{"compound": "Al3NAs2", "space_group": "I-4m2", "system": "(100) surface, 9.4 Å film", "method": "PET-OMAD-S (machine-learned potential)", "specific surface energy [J m⁻²]": 0.65}